First-principles data

crystal; system; theory; remark; result
H-covered 4H-SiC(0001); neutral P atom on Si's site, lateral cell area of 0.98 nm²; r2SCAN+rVV10; this method missed its lab check; "segregation energy from the fifth atomic layer to the top atomic layer (negative if favourable) -0.24 eV; total-energy difference E3 − E5 for segregation from the fifth to the third atomic layer -0.05 eV; segregation energy from the fifth atomic layer to the top atomic layer, with that site's H gone to the gas as ½ H2 (negative if favourable) -1.23 eV"
H-covered 4H-SiC(000-1); neutral O atom on C's site, 0.98 nm² cell; HSE06-D3(BJ)//r2SCAN+rVV10; "r2SCAN+rVV10 missed its lab check; includes a rearrangement of the surface; other bonds change too"; segregation energy from the fifth atomic layer to the top atomic layer (negative if favourable) -1.96 eV
clean GaAs(111)A-2×2; neutral Zn atom on Ga's site, 1.66 nm² cell; HSE06-D3(BJ)//r2SCAN+rVV10; "r2SCAN+rVV10 missed its lab check; a carrier lies partly on the slab's underside; its electronic state is in doubt"; "segregation energy from the fifth atomic layer to the top atomic layer (negative if favourable) -0.31 eV; total-energy difference E3 − E5 for segregation from the fifth to the third atomic layer -0.11 eV"
H-terminated 4H-SiC(0001); neutral Ga atom on Si's site, lateral cell size 0.98 nm²; HSE06-D3(BJ)//r2SCAN+rVV10; "r2SCAN+rVV10 missed its lab check; a state is metallic, and so sensitive to the k-mesh; its electronic state is in doubt"; "segregation energy from the fifth atomic layer to the top atomic layer (negative if favourable) 0.08 eV; segregation energy from the fifth atomic layer to the third atomic layer (negative if favourable) 0.03 eV; segregation energy from the fifth atomic layer to the top atomic layer, with that site's H gone to the gas as ½ H2 (negative if favourable) -1.39 eV"
clean (2×2)-reconstructed GaAs(111)A surface; neutral Si atom on Ga's site, lateral cell area of 1.66 nm²; RPBE//r2SCAN+rVV10; r2SCAN+rVV10 missed its lab check; "segregation energy from the fifth atomic layer to the top atomic layer (negative if favourable) -0.24 eV; total-energy difference E3 − E5 for segregation from the fifth to the third atomic layer -0.18 eV"
bare GaN(11-20); neutral Mg atom on Ga's site, lateral cell area of 1.14 nm²; r2SCAN+rVV10; "this method missed its lab check; may include the trapping of the dopant's carrier"; "segregation energy from the fifth atomic layer to the top atomic layer (negative if favourable) -0.75 eV; segregation energy from the fifth atomic layer to the second atomic layer (negative if favourable) -0.13 eV; total-energy difference E3 − E5 for segregation from the fifth to the third atomic layer -0.12 eV; segregation energy from the fifth atomic layer to the fourth atomic layer (negative if favourable) 0.02 eV"
bare GaN(11-20); neutral Zn atom on Ga's site, lateral cell area of 1.14 nm²; HSE06-D3(BJ)//r2SCAN+rVV10; "r2SCAN+rVV10 missed its lab check; may include the trapping of the dopant's carrier"; "segregation energy from the fifth atomic layer to the top atomic layer (negative if favourable) -1.07 eV; segregation energy from the fifth atomic layer to the second atomic layer (negative if favourable) -0.48 eV; total-energy difference E3 − E5 for segregation from the fifth to the third atomic layer -0.10 eV; segregation energy from the fifth atomic layer to the fourth atomic layer (negative if favourable) -0.16 eV"
clean (2×2)-reconstructed GaAs(111)A surface; neutral In atom on Ga's site, lateral cell area of 1.66 nm²; HSE06-D3(BJ)//r2SCAN+rVV10; r2SCAN+rVV10 missed its lab check; "segregation energy from the fifth atomic layer to the top atomic layer (negative if favourable) -0.14 eV; total-energy difference E3 − E5 for segregation from the fifth to the third atomic layer -0.09 eV"
H-covered 4H-SiC(000-1); neutral B atom on C's site, lateral cell area of 0.98 nm²; RPBE//r2SCAN+rVV10; r2SCAN+rVV10 missed its lab check; "segregation energy from the fifth atomic layer to the top atomic layer (negative if favourable) -0.20 eV; total-energy difference E3 − E5 for segregation from the fifth to the third atomic layer -0.02 eV; segregation energy from the fifth atomic layer to the top atomic layer, with that site's H gone to the gas as ½ H2 (negative if favourable) 0.80 eV"
clean GaN(11-20); neutral Si atom on Ga's site, 1.14 nm² cell; rev-vdW-DF2//r2SCAN+rVV10; "r2SCAN+rVV10 missed its lab check; the reference has a trapped carrier, so it depends on that one's depth"; "segregation energy from the fifth atomic layer to the top atomic layer (negative if favourable) -0.42 eV; segregation energy from the fifth atomic layer to the second atomic layer (negative if favourable) -0.60 eV; total-energy difference E3 − E5 for segregation from the fifth to the third atomic layer -0.33 eV; segregation energy from the fifth atomic layer to the fourth atomic layer (negative if favourable) -0.15 eV"
bare AlN (11-20) surface; neutral Y atom on Al's site, lateral cell size 1.07 nm²; RPBE//r2SCAN+rVV10; r2SCAN+rVV10 missed its lab check; "segregation energy from the fifth atomic layer to the top atomic layer (negative if favourable) -2.52 eV; segregation energy from the fifth atomic layer to the second atomic layer (negative if favourable) -0.39 eV; segregation energy from the fifth atomic layer to the third atomic layer (negative if favourable) -0.21 eV; segregation energy from the fifth atomic layer to the fourth atomic layer (negative if favourable) 0.02 eV"
H-terminated 4H-SiC(0001); neutral As atom on Si's site, lateral cell size 0.98 nm²; RPBE//r2SCAN+rVV10; "r2SCAN+rVV10 missed its lab check; a state is metallic, and so sensitive to the k-mesh"; "segregation energy from the fifth atomic layer to the top atomic layer (negative if favourable) -0.24 eV; segregation energy from the fifth atomic layer to the third atomic layer (negative if favourable) -0.02 eV; segregation energy from the fifth atomic layer to the top atomic layer, with that site's H gone to the gas as ½ H2 (negative if favourable) -2.29 eV"
H-covered 4H-SiC(11-20); neutral N atom on C's site, lateral cell area of 1.07 nm²; r2SCAN+rVV10; "this method missed its lab check; may include the trapping of the dopant's carrier"; "segregation energy from the fifth atomic layer to the top atomic layer (negative if favourable) 0.27 eV; total-energy difference E3 − E5 for segregation from the fifth to the third atomic layer 0.03 eV; segregation energy from the fifth atomic layer to the fourth atomic layer (negative if favourable) 0.00 eV; segregation energy from the fifth atomic layer to the top atomic layer, with that site's H gone to the gas as ½ H2 (negative if favourable) -1.73 eV"
bare GaN(11-20); neutral In atom on Ga's site, lateral cell area of 1.14 nm²; RPBE//r2SCAN+rVV10; r2SCAN+rVV10 missed its lab check; "segregation energy from the fifth atomic layer to the top atomic layer (negative if favourable) -0.41 eV; segregation energy from the fifth atomic layer to the second atomic layer (negative if favourable) -0.08 eV; total-energy difference E3 − E5 for segregation from the fifth to the third atomic layer -0.07 eV; segregation energy from the fifth atomic layer to the fourth atomic layer (negative if favourable) 0.02 eV"
bare AlN (11-20) surface; neutral C atom on N's site, lateral cell size 1.07 nm²; rev-vdW-DF2//r2SCAN+rVV10; r2SCAN+rVV10 missed its lab check; "segregation energy from the fifth atomic layer to the top atomic layer (negative if favourable) -0.89 eV; segregation energy from the fifth atomic layer to the second atomic layer (negative if favourable) -0.23 eV; segregation energy from the fifth atomic layer to the third atomic layer (negative if favourable) -0.11 eV; segregation energy from the fifth atomic layer to the fourth atomic layer (negative if favourable) -0.04 eV"
bare AlN (11-20) surface; neutral Si atom on Al's site, lateral cell size 1.07 nm²; r2SCAN+rVV10; "this method missed its lab check; the reference has a trapped carrier, so it depends on that one's depth"; "segregation energy from the fifth atomic layer to the top atomic layer (negative if favourable) -1.54 eV; segregation energy from the fifth atomic layer to the second atomic layer (negative if favourable) -0.81 eV; segregation energy from the fifth atomic layer to the third atomic layer (negative if favourable) -0.48 eV"